First-principles data

Crystal  Symmetry  Method  Result
monoclinic CaP3  #12  HSE06 hybrid DFT  mean distance from the Ca site to its 10 nearest neighbours 3.167 Å
hexagonal CuSnO2  #194  r2SCAN meta-GGA  volume 12.8 Å³ per atom